EuGeSbO6 (P312); DFT-r2SCAN; effective mass of electrons 11.00 m0
Y3BiO3 (C2/m); DFT-r2SCAN; number of electrons in occupied 2p states per O atom 4.9; VBM-referenced center of mass of the occupied O 2p partial DOS -5.80 eV
Ag4Al5 (P-1); DFT-r2SCAN; average QTAIM atomic volume of Ag 20.0 Å^3; average QTAIM atomic volume of Al 13.5 Å^3
BaCa2Ag2Sn2 (R-3m); DFT-r2SCAN; ħω_p 0.97 eV; RMS Fermi velocity 3.19 ×10⁵ m/s; bulk resistivity × electron mean free path 179 ×10⁻¹⁶ Ω m²; minimum plasma energy ħω_p 0.89 eV; Drude plasma energy (maximum over directions) 1.01 eV; resistivity × MFP along the best axis 168 ×10⁻¹⁶ Ω m²
Hf2Ti4Al3C3 (C2/c); DFT-r2SCAN; hafnium 5d density of states at the Fermi energy per eV per hafnium atom 0.51; titanium 3d density of states at the Fermi energy per eV per titanium atom 0.57; aluminum 3p density of states at the Fermi energy per eV per aluminum atom 0.11; carbon 2p density of states at the Fermi energy per eV per carbon atom 0.042
SnVO4 (Cmmm); DFT-HSE06; maximum absolute local magnetic moment on V (atomic-sphere integration) 0.82 μ_B
CrMnP2 (Pmn21); DFT-r2SCAN; saturation magnetic polarisation Js 0.21 T; spin polarization ratio at the Fermi level 73 %
Ca3LaMg4 (P4/mmm); DFT-r2SCAN; bare conduction-electron plasma energy Ep 3.72 eV; minimum unscreened plasma energy over polarizations 2.98 eV; lowest bulk plasmon energy 9.94 eV; plasmonic quality factor −ε1/ε2 at 633 nm 0.70; solar absorptance of an opaque sample 34 %; daylight transmittance of a 10 nm film 39 %